{"compound": "4H-SiC", "system": "boron–vacancy defect pair (B_Si–Vac_C), 4H polytype, charge 0, spin 1/2, on the hexagonal site of C and the quasi-cubic site of Si, about Cs symmetry, nucleus: C with 4 Si at 1.88 Å, 1.88 Å from the atom with the most spin, mean of 2 alike", "method": "r2SCAN on HSE06 geometries", "net spin on the atom (in its Voronoi cell) [electrons]": 0.034}
{"compound": "alpha-quartz SiO₂", "system": "interstitial iridium atom, charge +1, spin 1, about C2 symmetry, nucleus: Si with 4 O at 1.60 to 1.63 Å, 3.4 Å from the atom with the most spin, mean of 2 alike", "method": "DD-PBE0 on HSE06 geometries", "net spin on the atom (in its Voronoi cell) [electrons]": 0.000}
{"compound": "zinc-blende SiGe", "space_group": "F4̄3m", "system": "phosphorus–vacancy defect pair (P_Ge–Vac_Si), an ordered alloy, charge 0, spin 1/2, about Cs symmetry, nucleus: Si with 4 Ge at 2.39 to 2.41 Å, 2.4 Å from the atom with the most spin, mean of 2 alike", "method": "HSE06", "net spin on the atom (in its Voronoi cell) [electrons]": 0.044, "net s spin on the atom (in its PAW sphere) [electrons]": 0.001, "net p spin on the atom (in its PAW sphere) [electrons]": 0.009, "net d spin on the atom (in its PAW sphere) [electrons]": 0.004}
{"compound": "Si-I", "system": "germanium–carbon defect pair (Ge_Si–Cᵢ), charge +1, spin 1/2, about Cs symmetry, nucleus: Si with 1 C at 1.85 Å, 2 Si at 2.34 Å and 1 Ge at 2.50 Å, 1.85 Å from the atom with the most spin", "method": "PBEsol on HSE06 geometries", "remark": "sensitive to the k-mesh", "net spin on the atom (in its Voronoi cell) [electrons]": 0.018}
{"compound": "monoclinic HfO₂", "system": "interstitial iron atom, charge +2, spin 2, about Ci symmetry, nucleus: Fe with 4 O at 1.94 to 1.98 Å and 2 Hf at 2.54 Å, part of the defect and with the most spin", "method": "r2SCAN on HSE06 geometries", "net spin on the atom (in its Voronoi cell) [electrons]": 3.537}
{"compound": "sinoite (Si₂N₂O)", "system": "hydrogen–hydrogen defect pair (Hᵢ–Hᵢ), charge +1, spin 1/2, about C1 symmetry, nucleus: Si with 1 O at 1.62 Å and 3 N at 1.72 to 1.73 Å, 2.72 Å from the atom with the most spin", "method": "r2SCAN on HSE06 geometries", "remark": "this charge is never the stable one", "net spin on the atom (in its Voronoi cell) [electrons]": -0.002}
{"compound": "β-Si₃N₄", "space_group": "P6₃/m", "system": "interstitial iron atom, charge +2, spin 2, about Ci symmetry, nucleus: Si with 4 N at 1.70 to 1.77 Å, 2.83 Å from the atom with the most spin, mean of 2 alike, the higher in isotropic coupling's size of 2 such", "method": "r2SCAN on HSE06 geometries", "net spin on the atom (in its Voronoi cell) [electrons]": -0.002}
{"compound": "hexagonal La₂O₃", "space_group": "P3̄m1", "system": "nitrogen–vacancy defect pair (N_O–Vac_La), charge +1, spin 1/2, on the O site with 4 La at a mean 2.39 Å, about C1 symmetry, nucleus: La with 7 O at 2.30 to 2.78 Å, 3.73 Å from the atom with the most spin", "method": "PBEsol on HSE06 geometries", "net spin on the atom (in its Voronoi cell) [electrons]": 0.010}
{"compound": "cubic diamond (C)", "system": "vacancy–hydrogen defect pair (Vac_C–Hᵢ), charge -2, spin 1/2, about Cs symmetry, nucleus: C with 4 C at 1.53 to 1.55 Å, 2.43 Å from the atom with the most spin, mean of 4 alike", "method": "r2SCAN on HSE06 geometries", "net spin on the atom (in its Voronoi cell) [electrons]": 0.021}
{"compound": "zinc-blende InP", "space_group": "F4̄3m", "system": "indium vacancy defect, charge -2, spin 1/2, about C3v symmetry, nucleus: P with 3 In at 2.56 Å, with the most spin", "method": "PBEsol on HSE06 geometries", "net spin on the atom (in its Voronoi cell) [electrons]": 0.564}
{"compound": "monoclinic HfZrO₄", "space_group": "Pc", "system": "silicon dopant on a hafnium site, polar orthorhombic phase, Hf and Zr in alternate (001) planes, charge -1, spin 1/2, about C1 symmetry, nucleus: Si with 3 O at 1.67 to 1.70 Å, part of the defect and with the most spin", "method": "PBEsol on HSE06 geometries", "net spin on the atom (in its Voronoi cell) [electrons]": 0.549}
{"compound": "α-Al₂O₃", "system": "interstitial tungsten atom, charge +1, spin 1/2, about Ci symmetry, nucleus: Al with 6 O at 1.83 to 2.01 Å, 2.86 Å from the atom with the most spin, mean of 2 alike", "method": "HSE06", "net spin on the atom (in its Voronoi cell) [electrons]": 0.005, "net s spin on the atom (in its PAW sphere) [electrons]": 0.001, "net p spin on the atom (in its PAW sphere) [electrons]": -0.001, "net d spin on the atom (in its PAW sphere) [electrons]": 0.002}
{"compound": "bixbyite Y₂O₃", "system": "nitrogen dopant on an oxygen site, charge 0, spin 1/2, about C1 symmetry, nucleus: Y with 5 O at 2.24 to 2.35 Å and 1 N at 2.32 Å, 2.32 Å from the atom with the most spin", "method": "PBEsol on HSE06 geometries", "net spin on the atom (in its Voronoi cell) [electrons]": -0.004}
{"compound": "rutile SnO₂", "space_group": "P4₂/mnm", "system": "oxygen vacancy defect, charge +1, spin 1/2, about C2v symmetry, nucleus: Sn with 6 O at 2.05 to 2.09 Å, 3.7 Å from the atom with the most spin, mean of 4 alike", "method": "HSE06", "net spin on the atom (in its Voronoi cell) [electrons]": 0.004, "net s spin on the atom (in its PAW sphere) [electrons]": 0.005, "net p spin on the atom (in its PAW sphere) [electrons]": 0.001, "net d spin on the atom (in its PAW sphere) [electrons]": 0.001}
{"compound": "wurtzite GaN", "space_group": "P6₃mc", "system": "iron–vacancy defect pair (Fe_Ga–Vac_N), charge 0, spin 2, about Cs symmetry, nucleus: Fe with 3 N at 1.99 to 2.03 Å, part of the defect and with the most spin", "method": "PBEsol on HSE06 geometries", "net spin on the atom (in its Voronoi cell) [electrons]": 3.435}
{"compound": "anatase TiO₂", "system": "copper dopant on a titanium site, charge -2, spin 1/2, about C2v symmetry, nucleus: Ti with 6 O at 1.83 to 2.02 Å, 2.99 Å from the atom with the most spin, mean of 4 alike", "method": "HSE06", "net spin on the atom (in its Voronoi cell) [electrons]": -0.001, "net d spin on the atom (in its PAW sphere) [electrons]": -0.001}